Computed values

Sr2MgS3 in P-3m1, (10-10) surface, 14.0 Å film by DFT (r2SCAN) -> conduction band minimum below the vacuum level 2.47 eV
(101) Ti6CBi2 surface in I4/mmm, no. 139, 14.5 Å film by DFT (PBEsol) -> surface energy per unit area 1.30 J/m²
InGa4PAs4 in R3m, (11-20) surface, 6.0 Å film by hybrid DFT (HSE06) -> conduction band minimum below the vacuum level 4.56 eV
Zn2Ni3Ba in P6/mmm, no. 191, neutral Ni antisite on the Zn site, 36-atom cell, from the pure elements by hybrid DFT (HSE06) (remark: doubtful: it includes the strain energy of another functional's geometry) -> formation energy 0.89 eV